## Ti(CH3CH(CH3)OH)(CH3CH(CH3)O)(NH) adsorbed on N/Ti-terminated TiN(100)
RPBE//rev-vdW-DF2 results
remark: the same calculation in rev-vdW-DF2 missed its lab check; some starts fell apart, so it may be short-lived
ΔEf (vs. Ti(s), CH4(g), H2O(g), NH3(g), H2(g)): 4.04 eV

## a-In-Ga-O (In:Ga = 1:1) containing an O_i defect, at a site where it rests at charge 0 as a peroxide ion, with O bonded to In at 2.19 Å, In at 2.24 Å, Ga at 2.33 Å, and O bonded to Ga at 1.87 Å, In at 2.36 Å, Fermi level at the conduction band minimum, against ½O2
DD-PBE0 results
remark: a learned potential made the glass; not checked against measurements, and a related check on crystals missed; one site in one model
E_form, charge state 0: 1.22 eV
E_form, charge state -2: -1.21 eV

## CN adspecies on the Si termination of NiSi2(111)
rev-vdW-DF2 results
remark: this method missed its lab check
formation energy relative to CH4(g), NH3(g) and H2(g): 2.59 eV

## adsorbed O atom on C-precovered Rh(111), C precoverage 4.0 × 10¹⁴ cm⁻², periodic surface cell of 1.01 square nanometres
rev-vdW-DF2 results
remark: this method missed its lab check on clean surfaces
E_f (vs. H2O(g), H2(g)): 0.53 eV
adsorption energy relative to that on the clean surface (positive = destabilized): 0.32 eV

## Mo(NH2)I4 adsorbate on the mixed molybdenum/nitrogen termination of beta-Mo2N(001)
RPBE//rev-vdW-DF2 results
remark: the same calculation in rev-vdW-DF2 missed its lab check; some starts fell apart, so it may be short-lived
ΔEf [Mo(s), HI(g), NH3(g), H2(g) reference]: -5.18 eV

## CNC(CH3)NC on Co/Si-terminated CoSi(100)
r²SCAN+rVV10//rev-vdW-DF2 results
remark: the same calculation in rev-vdW-DF2 missed its lab check; the slab's lower magnetic state isn't used
formation energy relative to CH4(g), NH3(g) and H2(g): 6.98 eV

## hydrogen interstitial (H_i) in a-In-Ga-Zn-O with In:Ga:Zn = 2:1:2, mean over 4 sites with 2 In around the site, Fermi level at the conduction band minimum, against ½H2
HSE06 results
remark: a learned potential made the glass; not checked against measurements
E_form at charge -1 (only hydride sites included at charge -1): 1.04 eV

## CH2C on Mo(110)
rev-vdW-DF2 results
remark: this method missed its lab check; some starts fell apart, so it may be short-lived
E_f (vs. CH4(g), H2(g)): 1.28 eV

## interstitial hydrogen close to the interface of a HfO2/SiO2 bilayer on (001)-oriented Si0.5Ge0.5 biaxially strained to the Si lattice constant, 3.0 Å into the amorphous SiO2 from interface 2, the first interface of SiO2 with HfO2, bonded to 1 O at charge +1, bonded to 1 Si at charge -1, Fermi level at the VBM of Si0.5Ge0.5, against H2 molecules
HSE06 results
remark: one site in one model; a lower state of another sort isn't counted; not checked against measurements
E_form(q = +1): 1.48 eV

## adsorbed N atom on F-precovered Ir(111), F precoverage 13.6 × 10¹⁴ cm⁻², periodic surface cell of 1.03 square nanometres
rev-vdW-DF2 results
remark: this method missed its lab check on clean surfaces
E_f (vs. NH3(g), H2(g)): 1.66 eV
adsorption energy relative to that on the clean surface (positive = destabilized): 1.16 eV

## interstitial F in amorphous In-Zn oxide (In:Zn = 1:5), at a site where it rests at charge -1 as a fluoride ion, with F bonded to In at 2.13 Å, In at 2.38 Å, Fermi level at the conduction band minimum, against ½F2
r2SCAN results
remark: a learned potential made the glass; not checked against measurements; one site in one model
E_form, charge state -1: -3.31 eV

## atomic H adsorbed on Ru(0001) precovered with 0.6 cymene per nm², 1.59 nm² cell, cymene: p-cymene
optB88-vdW//rev-vdW-DF2 results
remark: the same calculation in rev-vdW-DF2 missed its lab check on clean surfaces
ΔE_form, H2(g) reference: -0.50 eV